DFT results

- V in Im-3m, in tension along [100], other stresses relaxed: r2SCAN (remark: past the first instability in r2SCAN) ΔV/V_0 at 7.5% tensile strain 2.4 %, ΔV/V_0 at 10% tensile strain 3.3 %, ΔV/V_0 at 12.5% tensile strain 4.1 %, ΔV/V_0 at 15% tensile strain 4.9 %, ΔV/V_0 at 17.5% tensile strain 5.5 %, ΔV/V_0 at 18.8% tensile strain 5.7 %
- TiB2 in P6/mmm, AlB2-type, uniaxial tension along [2-1-10], other stress components relaxed: r2SCAN ΔV/V_0 at 15% tensile strain 11.7 %, ΔV/V_0 at 17.5% tensile strain 13.7 %
- ZrO2 in P2_1/c, monoclinic baddeleyite phase, a < b < c, β = 99°, [010] tension, all other stress components relaxed: r2SCAN ΔV/V_0 at 11.2% tensile strain 3.6 %, ΔV/V_0 at 11.6% tensile strain 4.0 %, ΔV/V_0 at 11.9% tensile strain 4.9 %
- HfSi2 in Cmcm, C49 structure, axes c < a < b, in tension along [001], other stresses relaxed: r2SCAN ΔV/V_0 at 1% tensile strain 0.4 %, ΔV/V_0 at 2.5% tensile strain 1.2 %, ΔV/V_0 at 5% tensile strain 2.4 %, ΔV/V_0 at 7.5% tensile strain 3.4 %, ΔV/V_0 at 10% tensile strain 4.5 %
- TiO2 in I4_1/amd, anatase, shearing (011) planes in the [100] direction, other stresses allowed to relax: r2SCAN volumetric strain at a shear strain of 14.9% -0.5 %, volumetric strain at a shear strain of 15.3% -0.7 %, volumetric strain at a shear strain of 15.8% -5.9 %, volumetric strain at a shear strain of 17.5% -6.3 %
- TaSi2 in P6_222, C40, [-12-10](0001) shear, all other σ_ij = 0: r2SCAN volumetric strain at a shear strain of 1.4% 0.0 %, volumetric strain at a shear strain of 3.5% 0.0 %, volumetric strain at a shear strain of 7% 0.1 %, volumetric strain at a shear strain of 10.5% 0.2 %, volumetric strain at a shear strain of 14% 0.5 %, volumetric strain at a shear strain of 17.5% 0.8 %
- InP in F-43m, ordered alloy with C on 1 of 8 In sites, neutral In7CP8 cell of symmetry R3m, in tension along [111], other stresses relaxed: r2SCAN (remark: the cell distorts with no load, and only one orientation of that was followed) ΔV/V_0 at 15% tensile strain 10.4 %, ΔV/V_0 at 16.7% tensile strain 12.2 %, ΔV/V_0 at 17.5% tensile strain 13.2 %, ΔV/V_0 at 18.1% tensile strain 13.8 %
- CeO2 in Fm-3m, fluorite, sheared on the (001) plane in the [100] direction, all other stresses relaxed to zero: r2SCAN (remark: past the first instability in r2SCAN) volumetric strain at a shear strain of 49% 16.8 %